formula & symmetry & case & theory & remark & result \\
\hline
Mg2Zn8Se8TeS & C2 & - & PBEsol & doubtful: it relaxed to a cell whose proportions differ from the given one's by over 8% & cell volume per atom 23.2 Å^3/atom \\
AlInPSb & #156 & - & MS-B86bl & - & electronic DOS in a window of about ±0.4 eV centered on the Fermi energy 0.076 states/eV per atom \\
Co3Ni2Cu2 & R3m & Ir substituting for Co (next to 9 Co and 3 Ni), 8.33% Ir & PBEsol & - & electronic DOS in a window of about ±0.4 eV centered on the Fermi energy 1.039 states/eV per atom; electron spin polarization in an energy window around E_F -50.65 %; net spin magnetisation per cell 22.39 μB; highest spin magnetic moment among all atomic sites 1.734 μB \\
Al2Ta5ZrC4 & #164 & Nb_Ta (site 3 of 3), 1 out of 20 & HISS & - & electronic DOS in a window of about ±0.4 eV centered on the Fermi energy 0.194 states/eV per atom \\
MgHg4STe4 & Imm2 & - & PET-OMat-S (machine-learned potential) & - & Hill-averaged shear modulus G_H 13.86 GPa; isotropic Young's modulus in the Voigt–Reuss–Hill (VRH) scheme 36.77 GPa; ν_VRH 0.326; v_L (polycrystal) 2.834 km/s; polycrystalline shear wave velocity 1.439 km/s; Debye temperature from elastic constants 148.3 K \\
Mo5Ge3C & #193 & Pb_Mo (8-fold site), 1 out of 20 & r²SCAN & - & a 7.452 Å; c 5.381 Å; average nearest-neighbor distance at the 8-coordinate dopant site 2.771 Å; change in cell volume per atom 2.496 % \\
Al2W3NbN6 & #1 & neutral C_i, 36 atoms/cell & r²SCAN & - & maximum atomic displacement in the host lattice 0.657 Å \\
scheelite-type yttrium vanadate & #88 & La_V, 1 out of 4 & PBEsol+U & - & net spin magnetisation per cell 2 μB; highest spin magnetic moment among all atomic sites 0.516 μB \\
GaZn2LiS4 & #121 & Cd_Zn, 1 out of 8 & r²SCAN & - & substitution energy E_sub 0.44 eV \\
ScZnGa5 & P4/mmm & - & r²SCAN+SOC & - & electronic DOS in a window of about ±0.4 eV centered on the Fermi energy 0.330 states/eV per atom \\
ZnRh5 & #123 & (101) facet, film thickness 5.2 Å & SevenNet-0 (machine-learned potential) & - & surface energy 1.66 J m-2 \\
GdB2 & - & (11-20) film, about 8 Å thick, with Sc for the outermost Gd & PBEsol & - & avg. NN distance r_NN 2.014 Å; thickness between the outermost atoms 6.338 Å; shortest interatomic distance between a substituted site and the remainder of the film 2.619 Å \\
Pb8S4SeTe3 & #2 & neutral V_Pb (site 3 of 4), vs. pure elements, 32 atoms/cell & r²SCAN+rVV10 & doubtful: it includes the strain energy of another functional's geometry & E_form 2.56 eV \\
NbTiGe & #189 & (10-10) facet, film thickness 5.9 Å & PBEsol & - & work function 4.06 eV \\
Zn2Si2P3As & #5 & Ge_As, 1 out of 4 & r²SCAN & - & substitution energy E_sub 1.57 eV \\
In3Ag8Sr3 & #12 & Sn_In (next to 6 Ag and 2 In), 1 out of 6 & r²SCAN+D3(BJ) & - & electronic DOS in a window of about ±0.4 eV centered on the Fermi energy 0.432 states/eV per atom \\
Ga2Co3Mn & #164 & neutral V_Ga (site 3 of 3), 36 atoms/cell & r²SCAN & doubtful & maximum atomic displacement in the host lattice 0.213 Å \\
Mn4WTi & #216 & Zr_Ti, 1 out of 4 & HSE06 & - & electronic DOS in a window of about ±0.4 eV centered on the Fermi energy 0.717 states/eV per atom \\
CdBeGe2As4 & #82 & - & LDA & doubtful: the gap is so narrow that the bands may be inverted & reciprocal of the direction-averaged inverse hole effective mass 0.053 m_0 \\
CdAt2 & #166 & - & LDA & - & cell volume per atom 37.0 Å^3/atom \\
WTa2ZrC4 & #119 & - & PBEsol & - & lowest zone-center optical phonon frequency (negative if imaginary) 112.8 1/cm \\
Pd5Ti2Zr & #44 & - & PET-OMat-S (machine-learned potential) & - & cell volume per atom 16.4 Å^3/atom \\
V3Cr & P4/mmm & - & HISS & - & electronic DOS in a window of about ±0.4 eV centered on the Fermi energy 0.849 states/eV per atom \\
Cu5Pt & #10 & - & PET-OMAD-S (machine-learned potential) & - & Hill-averaged shear modulus G_H 54.63 GPa; isotropic Young's modulus in the Voigt–Reuss–Hill (VRH) scheme 147.8 GPa; ν_VRH 0.353; v_L (polycrystal) 4.526 km/s; polycrystalline shear wave velocity 2.157 km/s; Debye temperature from elastic constants 314.7 K \\